Compound & Method & Remark & Maximum energy along the proposed reaction path, relative to the separately adsorbed reactants [eV] \\
\hline
CH₃OH* + Cl* -> CH₃O* + HCl* on Mo (111) & optB88-vdW//rev-vdW-DF2 & the same calculation in rev-vdW-DF2 missed its lab check; freeing the products takes more than this barrier; a lower minimum lies just before the saddle; no saddle was found on the path; a reactant or product has no intact minimum & 1.29 \\